{"formula": "amorphous HfO2 with 6.7 OH per nm²", "case": "reaction O-H* + Hf(NMe2)4 → O-Hf(NMe2)3* + HNMe2 (Hf(NMe2)4 = tetrakis(dimethylamido)hafnium) at a full inhibitor layer of (dimethylamino)trimethylsilane (bound by SiMe3(NMe2) + H* → SiC3H9* + C2H7N; 2.5 per nm²), less one molecule per cell,, 1.19 nm² cell, gas at 10 Pa", "xc": "transition-state theory on HSE06-D3(BJ)//r²SCAN+rVV10", "remark": "not checked against measurements; from a constrained structure, not a true saddle; one patch of a glass that a learned potential made; with estimated vibrations", "Arrhenius parameter Ea for the rate constant from the adsorbed state at 250 °C [eV]": 0.02, "log10 k_fwd (k_fwd in s⁻¹, adsorbed reactant) at 250 °C": 9.7, "log kb (base 10, backward reaction, s⁻¹) at 250 °C": 12.9, "log10 of the reaction probability per surface collision at 250 °C": 0.0}
{"formula": "As substituting for Si at the coincidence interface of B20 CoSi(001) with Ti-terminated TiN(111)", "case": "1.15 nm² of interface per solute atom, surface cell ratio 6:15, relative rotation 0°, residual TiN strain 1.5% / -2.4%", "xc": "DFT (r2SCAN)", "remark": "this method missed its lab check; an idealized interface, with no sites tried inside the TiN; the host has moments that may be an artifact; the interface was relaxed in a higher electronic state; the conductor would break within itself first", "change in Griffith work of interfacial separation per solute atom (Rice-Wang, negative if embrittling), solute on the CoSi fracture surface [eV]": -0.87, "W_sep(segregated) − W_sep(clean) per unit area, solute on the CoSi fracture surface [J/m^2]": -0.12}
{"formula": "formation of [Pb(NH3)4(H2O)]²⁺ from [Pb(NH3)3(H2O)2]²⁺ and NH3 in aqueous solution with release of H2O", "xc": "r²SCAN-D4/SMD//B3LYP-D4 with 12 explicit outer waters", "remark": "the same calculation in ωB97M-V/SMD missed its lab check; the method's mean absolute error on like measurements is 1.9 log units", "base-10 logarithm of the binding constant K at 25 °C": -0.1}
{"formula": "alpha-Al2O3", "case": "Mg–C complex (Mg_Al–C_Al), defect charge 0, C1 point symmetry", "xc": "HSE06 at r²SCAN's lattice", "average distance between the defect C atom and 3 neighboring O atoms [Å]": 1.289}
{"formula": "reaction Ir(acac)(CO)2* → Ir(CH3C(O)CC(CH3)O)(CO)2* + H* on Ir(111) precovered with 5.0 O per nm²", "case": "1.61 nm² cell, acac: acetylacetonate", "xc": "harmonic transition-state theory on r²SCAN+rVV10//rev-vdW-DF2", "remark": "the same calculation in rev-vdW-DF2 missed its lab check on clean surfaces' barriers", "log10(kf/s⁻¹) at 200 °C": 0.5, "log10(kf/s⁻¹) at 300 °C": 2.5, "log10(kf/s⁻¹) at 400 °C": 4.0, "log10 of the reverse rate coefficient in s⁻¹ per surface site at 300 °C, for unit coverages of the reacting species": -0.6, "log10(sr) at 300 °C, with sr the reactive sticking coefficient without blocking by the layer": 0.0}
{"formula": "a-In–Ga–Zn–O with cation ratio In:Ga:Zn = 4:1:1", "case": "O atom (bonded to 2 In and 1 Ga; 2.63 Å from the defect) at an O vacancy holding one H (charge +1; as H on metal; the missing O was bonded to 4 In; nearest metals In at 2.0 Å, In at 2.3 Å, In at 2.6 Å, In at 2.6 Å and In at 3.5 Å)", "xc": "DFT (r2SCAN)", "remark": "such values missed their lab check; a learned potential made the glass", "¹⁷O QCC (C_Q) [MHz]": 3.81, "asymmetry ηQ of the quadrupole coupling tensor": 0.08}
{"formula": "H transfer from adsorbed SiH2OC(CH3)(CHC(CH3)(O)) to the Si-terminated IrSi(011) surface (lattice constants b < a < c) to give SiHOC(CH3)(CHC(CH3)(O))* and H*", "xc": "RPBE//rev-vdW-DF2", "intrinsic activation energy of the surface step, from the adsorbed reactant [eV]": 0.14}
{"formula": "short-circuited Mo(110)/Hf0.5Zr0.5O2(001)/Mo(110) capacitor with a polar Pca2_1 film", "case": "8 cation planes thick, ordered alloy, bcc Mo strained to fit the film, abrupt single-domain model, polarization counted from cubic fluorite, with Ti in place of all the outermost cations at its top interface, polarized toward the top interface, planes counted from the interface that the polarization points away from", "xc": "r²SCAN+rVV10", "remark": "not checked against measurements", "electronic density of states D(EF) in cation layer 1 [per eV per cation]": 0.086, "electronic density of states D(EF) in cation layer 2 [per eV per cation]": 0.0045, "electronic density of states D(EF) in cation layer 3 [per eV per cation]": 0.00023, "electronic density of states D(EF) in cation layer 4 [per eV per cation]": 2.2e-05, "electronic density of states D(EF) in cation layer 5 [per eV per cation]": 7.6e-05, "electronic density of states D(EF) in cation layer 6 [per eV per cation]": 0.0011}
{"formula": "Cp adsorbed on Al/Ni-terminated NiAl(110) precovered with 12.2 Al per nm²", "case": "surface cell area 1.64 nm²", "xc": "r²SCAN+rVV10//rev-vdW-DF2", "remark": "the same calculation in rev-vdW-DF2 missed its lab check on clean surfaces; the clean surface's cell may differ in width", "change in adsorption energy relative to the clean surface (positive = weaker binding) [eV]": -0.40}
{"formula": "V_O near the interfaces of a HfO2/SiO2 bilayer on Si(001)", "case": "1.1 Å into the amorphous SiO2 from interface 1, the upper (001) face of Si against SiO2, total charge 0, reaction: Si-Si + HF → Si-F + H-Si", "xc": "HSE06 + transition-state theory with a kT/h prefactor", "remark": "one path at one site in one model; may include a change elsewhere in the stack; not checked against measurements", "order of magnitude, log10(k/s⁻¹), of the forward rate with zero-point vibrational energy correction at 125 °C": 2.7, "order of magnitude, log10(k/s⁻¹), of the forward rate with zero-point vibrational energy correction at 400 °C": 7.1, "common logarithm of the zero-point-corrected back-reaction rate in s⁻¹ at 125 °C": -31.2, "common logarithm of the zero-point-corrected back-reaction rate in s⁻¹ at 400 °C": -13.0}
{"formula": "GaAs(110) with one OH on each top Ga and one H on each top As, with adsorbed HCl", "case": "coverage 0.74 per nm², reacted: split into Cl (on Ga) and OH2 (with OH from the surface, unbound), 1 Cl-H bond opened", "xc": "r²SCAN+rVV10", "remark": "the surface is metastable, as it has a lower form", "Bader charge of the adsorbate, summed over its original atoms [e]": -0.07, "E_vac(after adsorption) − E_vac(before adsorption) [eV]": 0.02}
{"formula": "all-amorphous Al2O3-on-InGaZnO4 stack", "case": "O atom (bonded to 3 Al at 1.83 to 1.89 Å; 2.7 Å from the defect's centre; 1.3 Å into the amorphous Al2O3 from the interface) at Sn on Ga's site with added H (charge +2; 0.5 Å into the amorphous InGaZnO4 from the interface) in a stack", "xc": "r²SCAN ΔSCF on HSE06 geometries", "remark": "atoms' shifts narrowly missed their lab check; one small model of the interface; includes a wider rearrangement of the stack; atoms move off their sites; the band offset between the layers probably has the wrong sign", "O 1s binding energy shift relative to the average inside the defect-free amorphous InGaZnO4 [eV]": 0.17}